* MnS [R-3m], neutral B interstitial, 28-atom cell, Mn-rich: SevenNet-l3i5 (machine-learned potential) formation energy 2.02 eV
* Al4P3As [Pm], Al_P^0 defect (site 1 of 3), pure-element reservoirs, 32-atom supercell: LDA (remark: doubtful: it includes the strain energy of another functional's geometry) formation energy 4.27 eV
* wurtzite MgTe, H_i^0 defect, 36-atom host supercell, Te-rich regime: SevenNet-0 (machine-learned potential) formation energy 0.77 eV
* Ti5Ge3 [P6_3/mcm], V_Ti^0 defect (8-fold site), 32-atom host supercell, Ti-rich regime: MS2 (remark: doubtful: it includes the strain energy of another functional's geometry) formation energy 2.42 eV
* NbTa2N3 [R32], V_N^0 defect, pure-element reservoirs, 24-atom supercell: LDA formation energy 5.38 eV
* AlInHgTe4 [I-4], Te_In^0 defect, pure-element reservoirs, 35-atom supercell: PBEsol formation energy 2.21 eV
* AlIn5N6 [R3], V_In^0 defect (site 1 of 3), pure-element reservoirs, 24-atom supercell: PBEsol formation energy 6.30 eV
* ZnSiO3 [C2/m], neutral Zn vacancy, 30-atom cell, from the pure elements: PBE formation energy 4.63 eV
* SnHfMg14 [Amm2], V_Mg^0 defect (site 7 of 7), pure-element reservoirs, 32-atom supercell: LDA (remark: doubtful: it includes the strain energy of another functional's geometry) formation energy 1.29 eV
* InPd5As [P4/mmm], As_i^0 defect, pure-element reservoirs, 28-atom supercell: PBEsol formation energy 1.86 eV
* In6AsSb5 [P3m1], V_In^0 defect (site 1 of 6), pure-element reservoirs, 36-atom supercell: PBEsol formation energy 2.07 eV
* orthorhombic Sb2Se3 [Pnma], V_Se^0 defect (2-fold site), 40-atom host supercell, Sb-rich regime: vdW-DF-cx (remark: doubtful: it includes the strain energy of another functional's geometry) formation energy 1.24 eV
* W3TaS4Se4 [P3m1], O_i^0 defect, pure-element reservoirs, 36-atom supercell: LDA (remark: doubtful: it includes the strain energy of another functional's geometry) formation energy -1.45 eV
* 2H-WS2, S_i^0 defect, 24-atom host supercell, W-rich regime: rev-vdW-DF2 formation energy 4.27 eV
* Sc5In2N7 [C2/m], neutral Sc vacancy (site 1 of 3), 28-atom cell, from the pure elements: PBEsol formation energy 9.43 eV
* GaAs [P-3m1], V_As^0 defect, 36-atom host supercell, As-rich regime: PBE formation energy 0.01 eV